DFT results

[DFT (PBE)] ordered AgBr0.25Cl0.75 in Pm-3m: formation energy = -0.43 eV per atom
[r²SCAN+D3(BJ)] aluminum indium gallium phosphide Al2InGa3P6 in Cm (remark: doubtful: it includes the strain energy of another functional's geometry): formation energy = -0.35 eV per atom
[DFT (PBE)] Zn3SO2 in Cmc2_1: formation energy = -1.19 eV per atom
[DFT (PBE)] cobalt nickel platinum silicide Co6NiPtSi8 in R3: formation energy = -0.54 eV per atom
[SCAN] zirconium titanium vanadium silicide ZrTiV2Si8 in C222 (remark: doubtful: it includes the strain energy of another functional's geometry): formation energy = -0.42 eV per atom
[r2SCAN meta-GGA] Ag8OF3 in P-3m1: formation energy = -0.68 eV per atom
[PET-OMAD-S (machine-learned potential)] Li-La-Ag compound Li3LaAg4 in Im-3m: formation energy = -0.02 eV per atom
[DFT (PBE)] yttrium calcium cadmium selenide Y4CaCdSe8 in F-43m: formation energy = -1.71 eV per atom
[PET-MAD-S 1.6 (machine-learned potential)] HfZr2CN2 in Imm2: formation energy = -1.73 eV per atom
[r2SCAN meta-GGA] Th-Bi compound ThBi2 in P4/nmm: formation energy = -0.67 eV per atom
[DFT (PBE)] ScBS3 in I-4m2 (remark: doubtful: it includes the strain energy of another functional's geometry): formation energy = -0.96 eV per atom
[PBE+D3(BJ)] 1T-TiSe2 in P-3m1: formation energy = -1.12 eV per atom
[DFT (PBEsol)] GaAl5P3As3 in P3m1: formation energy = -0.47 eV per atom
[DFT (PBE)] ordered SiSe0.25S1.75, two-dimensional structure: formation energy = -0.64 eV per atom
[DFT (PBEsol)] titanium tantalum carbide TiTaC in P3m1: formation energy = -0.65 eV per atom
[DFT-LDA] Sb2Se3 in Pnma (remark: doubtful: it includes the strain energy of another functional's geometry): formation energy = -0.27 eV per atom; vs experimental value: formation enthalpy -30.5 kcal/mol (298 K, high-temperature calorimetry)